First-principles data

DFT (r2SCAN) predicts that the 12 O atoms (those within 4 Å of the defect) at an O vacancy (charge 0; the missing O was bonded to 3 Ga; nearest metals Ga at 1.4 Å, Ga at 1.7 Å, Ga at 2.3 Å, Ga at 3.0 Å and Ga at 3.6 Å) in amorphous Ga2O3 (remark: not checked against measurements; a learned potential made the glass) has a mean initial-state chemical shift in O 1s binding energy with respect to the same sites in the defect-free host of -0.01 eV.